Task: estimate the r2SCAN result for TaNbW2As8 (space group Cm).
Answer: formation energy -0.32 eV/atom

Task: estimate the LDA result for a (100)-oriented film of GeTe (about 12 Å thick, with Sn for the outermost Ge) (remark: doubtful).
Answer: work function 3.69 eV

Q: What does LDA give for a (110)-oriented film of AuPt intermetallic (about 8 Å thick, with Ti for the outermost Au)?
A: The density of states within about 0.2 eV of the Fermi level is 0.863 states/eV per atom.

Task: estimate the PBE result for the (10-10) surface of Sc2AlN3 (space group P-3m1) (5.4 Å film).
Answer: ionization energy 4.93 eV

Q: What does PBE+D3 give for ordered Ga0.5Al0.5N (space group Pm)?
A: The calculated widest gap near the Fermi level is 2.473 eV and the calculated gap between filled and empty levels is 2.473 eV.

Task: estimate the LDA result for a nanosheet of lead oxide (PbO) (space group P4/nmm) (1 layer).
Answer: ionization energy 4.84 eV

Q: What does HSEsol give for a nanosheet of BiSbTe3?
A: The ionization energy is 5.62 eV.

Q: What does PBE give for ordered In0.6Al0.4As0.8P0.2 (space group Imm2)?
A: The calculated band gap is 0.44 eV.